Q: What does r2SCAN meta-GGA give for the point defect Mg_Ni in hexagonal trinickel nitride (1 in 18)?
A: The near-Fermi-level density of states (DOS, window half-width ≈ 0.4 eV) is 0.550 states/eV per atom.

Task: estimate the rVV10 result for a neutral O vacancy (4-fold site) in VNbO4 (P-6m2) (24-atom cell).
Answer: near-Fermi-level density of states (DOS, window half-width ≈ 0.4 eV) 0.507 states/eV per atom, spin polarization near the Fermi level -15.65 %, cell spin magnetic moment 0.620 Bohr magnetons and maximum local spin moment 0.580 Bohr magnetons

Task: estimate the r2SCAN+SOC result for the neutral point defect Vac_Br in hexagonal La5Sb3Br (P6_3/mcm) (36-atom cell).
Answer: near-Fermi-level density of states (DOS, window half-width ≈ 0.4 eV) 0.795 states/eV per atom

Q: What does HSE06 hybrid DFT give for cubic Au4YCa3 (Im-3m)?
A: The near-Fermi-level density of states (DOS, window half-width ≈ 0.4 eV) is 0.553 states/eV per atom.

Task: estimate the DFT (PBEsol) result for the point defect Sn_In in orthorhombic InCuCo (Cmcm) (1 in 8).
Answer: near-Fermi-level density of states (DOS, window half-width ≈ 0.4 eV) 0.741 states/eV per atom, cell spin magnetic moment 0.082 Bohr magnetons and maximum local spin moment 1.260 Bohr magnetons

Task: estimate the rVV10 result for monoclinic ordered WTe0.75S1.25 (Pm).
Answer: near-Fermi-level density of states (DOS, window half-width ≈ 0.4 eV) 0.276 states/eV per atom and mixing enthalpy with respect to Pmn21 WTe2 and Pmn21 WS2 -12.02 meV per atom

Task: estimate the r2SCAN meta-GGA result for the point defect Gd_Nb in A15 triniobium germanide (1 in 24).
Answer: near-Fermi-level density of states (DOS, window half-width ≈ 0.4 eV) 0.981 states/eV per atom, spin polarization near the Fermi level -0.07 %, cell spin magnetic moment 9.32 Bohr magnetons and maximum local spin moment 7.235 Bohr magnetons

Q: What does optB88-vdW give for the point defect Br_Te in kotulskite (palladium monotelluride) (1 in 16)?
A: The near-Fermi-level density of states (DOS, window half-width ≈ 0.4 eV) is 0.546 states/eV per atom.

Task: estimate the r2SCAN+SOC result for Nb2WSi6 (C222).
Answer: near-Fermi-level density of states (DOS, window half-width ≈ 0.4 eV) 0.282 states/eV per atom

Q: What does BEEF-vdW give for hexagonal ZnZr4N3 (P6_3/mmc)?
A: The near-Fermi-level density of states (DOS, window half-width ≈ 0.4 eV) is 0.432 states/eV per atom.

Task: estimate the r2SCAN+rVV10+SOC result for the point defect Sn_Sb in cubic Pd2MgSb (Fm-3m) (1 in 8).
Answer: near-Fermi-level density of states (DOS, window half-width ≈ 0.4 eV) 0.312 states/eV per atom

Task: estimate the r2SCAN+D3(BJ) result for Ta2PdS6 (C2/m).
Answer: near-Fermi-level density of states (DOS, window half-width ≈ 0.4 eV) 0.102 states/eV per atom

Task: estimate the r2SCAN meta-GGA result for tetragonal Ga2CoIr2CrTi2 (P-4m2).
Answer: near-Fermi-level density of states (DOS, window half-width ≈ 0.4 eV) 0.506 states/eV per atom, spin polarization near the Fermi level -8.44 % and maximum local spin moment 2.650 Bohr magnetons

Q: What does r2SCAN meta-GGA give for the neutral point defect Vac_Au in tetragonal AuCaBa2 (P4/mmm) (32-atom cell)?
A: The near-Fermi-level density of states (DOS, window half-width ≈ 0.4 eV) is 1.034 states/eV per atom.

Task: estimate the SOGGA result for N substituting for O in Ni3AuO (Pm-3m) (1 in 7).
Answer: near-Fermi-level density of states (DOS, window half-width ≈ 0.4 eV) 1.342 states/eV per atom

Task: estimate the rSCAN result for tetragonal W4V5 (I4/mmm).
Answer: near-Fermi-level density of states (DOS, window half-width ≈ 0.4 eV) 1.022 states/eV per atom

Q: What does BEEF-vdW give for the point defect W_Pu in cubic PuBi (plutonium bismuthide) (Fm-3m) (1 in 16)?
A: The near-Fermi-level density of states (DOS, window half-width ≈ 0.4 eV) is 2.875 states/eV per atom, the spin polarization near the Fermi level is 90.29 % and the maximum local spin moment is 5.281 Bohr magnetons.

Q: What does HSE06 hybrid DFT give for the point defect Ni_Rh (next to 1 As, 2 Rh and 5 Sn) in monoclinic Sn3Rh4As (Pm) (1 in 16)?
A: The near-Fermi-level density of states (DOS, window half-width ≈ 0.4 eV) is 0.278 states/eV per atom.

Q: What does HSE12 give for the neutral point defect Vac_N (site 1 of 4) in monoclinic AlW2NbN4 (Pm) (32-atom cell) (remark: doubtful: the average over energy may be far from the value at the Fermi level itself, and can even change the other way)?
A: The near-Fermi-level density of states (DOS, window half-width ≈ 0.4 eV) is 0.178 states/eV per atom.

Task: estimate the r2SCAN+rVV10 result for tetragonal Ru4VTa2Sc (P4/mmm).
Answer: near-Fermi-level density of states (DOS, window half-width ≈ 0.4 eV) 0.466 states/eV per atom, spin polarization near the Fermi level 46.79 % and maximum local spin moment 1.620 Bohr magnetons

Task: estimate the DFT (PBEsol) result for tetragonal Ga4PdPt3Y2 (P-4m2).
Answer: near-Fermi-level density of states (DOS, window half-width ≈ 0.4 eV) 0.532 states/eV per atom

Task: estimate the r2SCAN+SOC result for the point defect Zn_Si in orthorhombic Al3Ca4Si (Pmm2) (1 in 4).
Answer: near-Fermi-level density of states (DOS, window half-width ≈ 0.4 eV) 0.536 states/eV per atom

Task: estimate the HSE06 hybrid DFT result for Cd substituting for Mg in Mg2Au9Ag (P4/mmm) (1 in 4).
Answer: near-Fermi-level density of states (DOS, window half-width ≈ 0.4 eV) 0.238 states/eV per atom

Task: estimate the HSE06 hybrid DFT result for the point defect Ti_Cr in cubic Cr2W (Fd-3m) (1 in 16).
Answer: near-Fermi-level density of states (DOS, window half-width ≈ 0.4 eV) 0.796 states/eV per atom

Task: estimate the vdW-DF2 result for monoclinic GaFe8Hf3 (Cm).
Answer: near-Fermi-level density of states (DOS, window half-width ≈ 0.4 eV) 0.969 states/eV per atom, spin polarization near the Fermi level -11.17 % and maximum local spin moment 1.558 Bohr magnetons

Task: estimate the HSEsol result for tetragonal W3Ta (P4/mmm).
Answer: near-Fermi-level density of states (DOS, window half-width ≈ 0.4 eV) 0.329 states/eV per atom

Q: What does HSE03 give for the point defect Hg_Zn (site 1 of 3) in orthorhombic Zn4Pt3La2Mg (C222) (1 in 12)?
A: The near-Fermi-level density of states (DOS, window half-width ≈ 0.4 eV) is 0.450 states/eV per atom.

Q: What does r2SCAN meta-GGA give for Sn4Sb2Te5Se3 (P1)?
A: The near-Fermi-level density of states (DOS, window half-width ≈ 0.4 eV) is 0.332 states/eV per atom and the mixing enthalpy with respect to Fdd2 Sn2SbSe4 and Fdd2 Sn2SbTe4 is 12.13 meV per atom.

Q: What does rev-vdW-DF2 give for the neutral point defect H_i in tetragonal In3Pd12Sb (P4/mmm) (32-atom cell)?
A: The near-Fermi-level density of states (DOS, window half-width ≈ 0.4 eV) is 0.590 states/eV per atom.

Task: estimate the SG4 result for the point defect Ir_Mo (site 1 of 2) in delta-molybdenum mononitride (P6_3mc) (4.17% Ir).
Answer: near-Fermi-level density of states (DOS, window half-width ≈ 0.4 eV) 0.404 states/eV per atom

Task: estimate the rev-vdW-DF2 result for the neutral point defect Vac_Ti in hexagonal Al3RuTi2 (P6_3/mmc) (36-atom cell).
Answer: near-Fermi-level density of states (DOS, window half-width ≈ 0.4 eV) 0.870 states/eV per atom

Q: What does DFT-LDA give for the point defect P_Te in cubic NpTe (neptunium monotelluride) (Pm-3m) (1 in 16)?
A: The near-Fermi-level density of states (DOS, window half-width ≈ 0.4 eV) is 3.065 states/eV per atom, the spin polarization near the Fermi level is 84.63 %, the cell spin magnetic moment is 73.24 Bohr magnetons and the maximum local spin moment is 3.960 Bohr magnetons.